LaScO3 (P-3m1) was studied in MACE-MPA-0 (machine-learned potential), where its enthalpy of formation equals -3.5 eV/atom.
Fe3PdPtNi (P3m1) was studied in EAM (force field) (remark: without LO-TO splitting), where its highest-frequency Γ mode without LO–TO splitting equals 284 1/cm.
sodalite-type Cd₄Al₆O₁₂S was studied in DFT-PBE (remark: doubtful), where its hole eff. mass (directional harmonic avg.) equals 5.284 mₑ.
An ultrathin sheet of Hf1 S1 Se1 was studied in rev-vdW-DF2, where its IP equals 6.0 eV.
Fe3 Ge1 Mo3 Sn1 (Pm) was studied in DFT-PBEsol, where its magnetic moment equals 0.8 μ_B/atom.
SrMgO2 (P4/mmm) was studied in DFT-PBEsol, where its average volume per atom equals 14 Å³/atom.
Within DFT (LDA), LaRu4P12 (Im-3) is found to have an average volume per atom of 15 Å³/atom.
Al2 C4 Ta1 Ti5 (P3m1) was studied in DFT (r2SCAN), where its average DOS within approximately ±0.4 eV of the Fermi level equals 0.311 states/eV per atom.
Cd1 Mg1 O4 Zn2 (Pm) was studied in MACE-MPA-0+D3(BJ) (machine-learned potential), where its average volume per atom equals 13 Å³/atom.
Within DFT (LDA), Al4P3N (P-43m) is found to have a m_e* of 0.23 mₑ.
Within DFT-PBEsol, Au1 La2 Pt1 (Amm2) (+3.6% shear deformation between [010] and [100]) is found to have an average distance from each atom to its closest neighbor of 3.023 Å, a shortest Pt–neighbor distance in the first coordination shell of 3.016 Å and a maximum first-shell bond length around platinum of 3.235 Å.
Within DFT-PBE, Si3Sn (P-4m2) (+1.6% biaxial strain in the (001) plane, other dimensions held) is found to have a total energy per atom referenced to zero strain of 5.789 meV/atom and an average in-plane stress (tensile positive) of 2.435 GPa.
Within DFT-PBEsol, RbY2CuS4 (Cmcm) is found to have a lowest optical-branch frequency at the BZ center (negative for an imaginary mode) of 45.62 1/cm.
In experiments on Cu2HgSnSe4 (I-42m), the melting point is 710 °C (congruent). stannite Cu₂HgSnSe₄ (I4̄2m) was studied in DFT-PBEsol, where its melting temperature T_m equals 704.4 K.
Within PBE+D3(BJ), Hf2 Se3 Te1 (P3̄m1) (P3m1 ordering, 12% unlike pairs) is found to have an average DOS within approximately ±0.4 eV of the Fermi level of 0.187 states/eV per atom and a total energy with respect to the P3m1 configuration with 25% unlike-atom pairs of 0.609 meV/atom.
Ti2Fe4SnC (P4/mmm) was studied in PET-MAD-S 1.6 (machine-learned potential), where its average volume per atom equals 12 Å³/atom.